Computed values

MgGeSe2 [P-3m1] | DFT (PBEsol) | lowest zone-center optical phonon frequency (negative if imaginary): 71.36 cm^-1
MgInAlS<sub>4</sub> [I-4, No. 82] | DFT (PBEsol) | G<sub>Hill</sub>: 17.18 GPa | aggregate Young's modulus Y (VRH): 44.32 GPa | single-crystal elastic constant C11: 50.02 GPa | single-crystal elastic constant C12: 23.47 GPa | single-crystal elastic constant C13: 31.11 GPa | single-crystal elastic constant C33: 45.48 GPa
SrIrNiZn [R3m] | MS2 | electronic density of states near the Fermi level (within about 0.2 eV): 0.553 states/eV per atom | mean carrier speed at the Fermi energy: 3.659 10⁵ m/s
Nb3Zn [Pm-3m] | HSE06 hybrid DFT | electronic density of states near the Fermi level (within about 0.2 eV): 1.123 states/eV per atom
InSb<sub>2</sub>O<sub>4</sub>Br [P4/mmm, No. 123] | r2SCAN+D4 | average volume per atom: 15.6 Å^3/atom
Zr<sub>2</sub>AlC [R-3m, No. 166] | r2SCAN meta-GGA | ΔE<sub>f</sub>: -0.76 eV/atom
ScTaO<sub>4</sub> [I4<sub>1</sub>/a, No. 88] | DFT-LDA | ΔE<sub>f</sub>: -3.53 eV/atom
Cs2MgBrClI2 [Immm] | DFT (PBEsol) (remark: doubtful) | direction-averaged hole mass m<sub>h</sub> (harmonic mean): 0.989 m₀
LuIr [P6<sub>3</sub>/mmc, No. 194], under uniaxial strain of +1.2% in the [0001] direction | HSE12s | calculated band-gap energy: 0.00 eV
LiCd<sub>2</sub>AlSe<sub>4</sub> [I-4, No. 82], at 2 GPa | PET-OMat-S+D3(BJ) (machine-learned potential) | average volume per atom: 24.2 Å^3/atom
In2Sc2Zr [I4/mmm] | SevenNet-l3i5 (machine-learned potential) (remark: doubtful: the cell is unstable against strain in DFT) | single-crystal elastic constant C44: 2.24 GPa | ν<sub>H</sub>: 0.431
SrLa<sub>2</sub>Ag [P4mm, No. 99] | DFT (PBEsol) | ΔE<sub>f</sub>: -0.08 eV/atom